Calculated properties

crystal; symmetry; system; theory; remark; result
SiHCl3* → SiCl3* + H*, Ni/Si-terminated NiSi(111), 1.9 acac nm⁻² precoverage; -; 1.54 nm² cell, acac: acetylacetonate; RPBE//rev-vdW-DF2; the reactant is unbound in this method, so this means little; activation energy from the adsorbed reactant 0.90 eV
aqueous Ga-N scission with HF2⁻ as the etching species (GaCl2(H2O)-NHGa(OH)2(H2O) cluster for GaN); -; with 3 more explicit water molecules and 1 mol dm⁻³ etchant, entering group attaches to the metal first, not the most favourable route found; LC-ωPBE-D3(BJ)/SMD//B3LYP-D4; "this method missed its lab check; the metal has fewer neighbors than in many solids, so may react far more easily than its film; the metal may hold too few waters; ωB97M-V's barriers on metals are below measured ones; forms with a further bridge, which can be much lower, were left out"; effective activation Gibbs energy at 25 °C (maximum rise above the lowest preceding minimum, reactants included) 58.5 kJ/mol
Si–H bond cleavage by water, assisted by aqueous NH3, in Si(SiH3)2(OH)-H (a cluster model of Si); -; 3 additional explicit water molecules, 1 M etchant, associative pathway, not the lowest path found; DLPNO-CCSD(T)/CBS//B3LYP-D4 plus ωB97M-V/SMD solvation; this method missed its lab check; effective activation Gibbs energy at 25 °C (maximum rise above the lowest preceding minimum, reactants included) 87.1 kJ/mol
bare a-InGaZnO4; -; "etch step *GaF + HF(g) → *GaF-F + H (on 1 O), where F is shared with In (HF splitting its H-F bond; once the site has reacted with 1 HF), at a site with one Ga that starts bonded to O at 1.87, O at 1.89, O at 1.90, O at 1.94 and F at 2.20 Å, 1.16 nm² cell"; r2SCAN+rVV10; "not checked against measurements; a barrierless path may exist; a higher saddle may lie on the way; one patch of a glass that a learned potential made; the reference surface relaxed to a lower form; the saddle covers only a later part of the step"; "barrier height above the first point on the reaction path 0.11 eV; transition state energy ETS referenced to the free reactants -1.15 eV; overall energy barrier (largest rise from any state to a later one) 0.11 eV"
wurtzite AlN; -; Tc dopant on an Al site, charge -1, spin 5/2, about C3v symmetry, nucleus: Tc with 4 N at 2.14 to 2.15 Å, part of the defect and with the most spin; r2SCAN on HSE06 geometries; -; Voronoi spin population of the atom 3.695 electrons
activated complex in the gas-phase protolytic reaction between SiCl3NH2 and NH3 that yields SiCl2(NH2)2 and HCl; -; singlet reaction channel; ωB97X-D3(BJ); -; "H-Cl distance (forming bond) 1.83 Å; Mayer bond index for the forming H-Cl bond 0.34"
polar orthorhombic (Pca21) Hf0.5Zr0.5O2 with Zn on 3.12% of the cation sites and compensating vacancies on 1.56% of the O sites; -; (111) film, +2% biaxial strain, Zr16Hf15ZnO63 SQS cell, homogeneous polarization switching via the tetragonal phase; r2SCAN+rVV10; "this method missed its lab check; the tetragonal structure is distorted; real films switch at far lower fields"; "forward intrinsic coercive field (maximum-slope estimate from the switching path) 9.6 MV/cm; intrinsic coercive field for backward switching, from the steepest slope of the energy path 6.8 MV/cm"
GaAlAs2 (P-4m2) with Si on 6.25% of the Al sites (6.8×10²⁰ cm⁻³); -; ordered alloy, periodic array of neutral dopants, at the undoped r2SCAN lattice, no spin-orbit coupling; TASK on r2SCAN geometries; the same calculation in HSE06 missed its lab check; "free-carrier optical mass for light polarised along c (rigid-band host, equal electron concentration) 0.379 mₑ; rigid-band optical mass m*_opt perpendicular to c of the undoped crystal at matched electron density 0.320 mₑ"
interstitial Si near the interface of HfO2/SiO2 on Si(001); -; 1.7 Å into the amorphous SiO2 from interface 2, the first interface of SiO2 with HfO2, bonded to 2 O at charge +2, bonded to 3 O + 1 Si at charge 0, Fermi level at the VBM of Si, against Si; HISS; "one site in one model; includes a wider rearrangement of the stack; not converged with the cell's size; not checked against measurements"; "defect formation energy in charge state +2 -0.42 eV; defect formation energy in charge state +1 0.94 eV"
AlH3(N(CH3)3) on the Ru(0001) surface at an Cl precoverage of 5.9 per nm²; -; surface cell area 1.02 nm²; rev-vdW-DF2; -; "q_Bader(ads) 0.88 e; ΔWF on adsorption -1.59 eV; harmonic ν_max of the adsorbate 3055 cm⁻¹"
gas-phase insertion pathway from ReCl5 + SiF2 to Re(SiClF2)Cl4; -; -; CCSD(T)//ωB97X-D3(BJ); "the same calculation in ωB97M-V missed its lab check on transition metals' reaction enthalpies; strong spin-orbit coupling is left out"; ΔH of reaction at 298 K -197.6 kJ/mol
Ge-I; -; substitutional Te impurity, +1 charge state with 1 unpaired e⁻, excluding scattering by free carriers; PBEsol (partly with r2SCAN force constants) + T-matrix and Boltzmann transport; "the same calculation in r2SCAN missed its lab check on dopants that give free carriers; leaves out scattering by the defect's spin or reorientation; from a small supercell, whose images affect the defect strongly; the host's gap nearly or wholly closes in this functional"; "κ_lat(300 K) at a defect concentration of 1×10¹⁷ cm⁻³ 49.9 W/(m·K); lattice thermal conductivity κL (300 K, 1e18 defects/cm³) 49.6 W/(m·K); 300 K lattice thermal conductivity at a defect density of 1E19 cm-3 46.8 W/(m·K); 300 K lattice thermal conductivity at a defect density of 1E20 cm-3 34.8 W/(m·K); lattice part of the thermal conductivity at 300 K with 1 × 10²¹ defects per cm³ 16.2 W/(m·K)"
gas-phase ligand-exchange reaction RuHCl3 + SiH4 → RuH2Cl2 + SiH3Cl; -; -; CCSD(T)//ωB97X-D3(BJ); "not checked against measurements; a ground state's spin is unsure; spin-contaminated; its basis overbinds saddles with such heavy atoms, so the barrier is probably too low"; enthalpic barrier at 298 K from infinitely separated reactants along the singlet reaction path 3.9 kJ/mol
Si(NH2)2(OH)-NHSiH3 + H2O reaction in aqueous solution (Si–N cleavage, silicon nitride cluster model); -; associative reaction in pure water with 4 more waters included explicitly; ωB97M-V/SMD//B3LYP-D4; this method missed its lab check; "Gibbs free energy of the third intermediate (adduct) relative to the separated reactants at 25 °C 30.4 kJ/mol; ΔG_IM4 relative to the sum of the isolated reactants (adduct, T = 25 °C) 18.5 kJ/mol; relative free energy ΔG of the Si–N bond-breaking transition state TS5 at 25 °C (separated reactants taken as zero) 24.6 kJ/mol; ΔG of the product complex vs. separated reactants (25 °C) -41.0 kJ/mol"
a-Y2Si2O7; -; reaction Y-O + NH3 → Y-NH2 + H-O of one molecule with one Y-O bond, activated complex, typical 2.3 Å Y–O bond, attacked Y bonded to 7 O, the O that leaves bonded to 4 Y at 98°, 105° and 125° to the bond; r2SCAN+rVV10; "a learned potential made the glass; other bonds change too; the attacked bond doesn't fully break"; "magnitude of the imaginary frequency with all other glass atoms fixed 1184 cm⁻¹; distance between the attacked Y and the leaving O 2.28 Å; internuclear distance r between the attacked yttrium and the nitrogen of the attacking molecule 2.38 Å; distance between the N of the molecule and the transferred H 1.37 Å; distance of the transferred hydrogen atom from the leaving oxygen atom 1.23 Å"
cubic Si; #227; S on Si's site at the 90° Shockley partial, Burgers vector 1/6⟨112⟩, line along ⟨110⟩, glide plane (111), core structure: glide set, with the double-period reconstruction, one defect per 15.4 Å of line; r2SCAN; this method missed its lab check; "defect–dislocation binding energy at EF = EV + 0.07 eV, positive for attraction 0.80 eV; defect–dislocation binding energy at EF = EV + 0.59 eV, positive for attraction 1.48 eV"